Q: What does r2SCAN give for Os migration by the vacancy mechanism in TiAl3 in I4/mmm (starting from Os on Al's site and a vacancy of Al, whose lowest pair has Os moved to Ti's site)?
A: The net Bader charge of the Os atom in the transition state is -2.74 e, the m_Os at the TS is 0 μB, the relaxation volume at the saddle point is -8.3 Å^3, the minimum Os-Ti distance at the transition state is 2.56 Å and the minimum Os-Al distance at the transition state is 2.58 Å.